First-principles data

- NbFe (space group R-3m): r²SCAN with spin-orbit coupling in second variation orbital magnetic moment of the most magnetic atom (r2SCAN) 0.036 μ_B
- Fe2MnAl (space group I4/mmm): r²SCAN with spin-orbit coupling in second variation orbital magnetic moment of the most magnetic atom (r2SCAN) 0.014 μ_B
- Mn4N3 (space group I4/mmm): r²SCAN with spin-orbit coupling in second variation orbital magnetic moment of the most magnetic atom (r2SCAN) -0.005 μ_B
- CaFeB (space group #129): r²SCAN with spin-orbit coupling in second variation orbital magnetic moment of the most magnetic atom (r2SCAN) 0.037 μ_B
- MnPd₅ (space group #65): r²SCAN with spin-orbit coupling in second variation orbital magnetic moment of the most magnetic atom (r2SCAN) 0.006 μ_B
- Ni₄Pd (space group #139): r²SCAN with spin-orbit coupling in second variation orbital magnetic moment of the most magnetic atom (r2SCAN) 0.058 μ_B
- Nb₄Fe₃ (space group #191): r²SCAN with spin-orbit coupling in second variation orbital magnetic moment of the most magnetic atom (r2SCAN) 0.049 μ_B